[PBEsol on HSE06 geometries] ZnO, sodium incorporated on the zinc sublattice neighboring silver incorporated on the zinc sublattice, charge 0, spin 1, about Cs symmetry, nucleus: Ag with 4 O at 2.06 to 2.13 Å, part of the defect and with the most spin (remark: transition-metal guests' couplings missed their lab check; the orbital term is left out, and may be large): isotropic ¹⁰⁷Ag hyperfine coupling a = 33.8 MHz, axial ¹⁰⁷Ag hyperfine coupling b (A∥ = a + 2b) = 5.49 MHz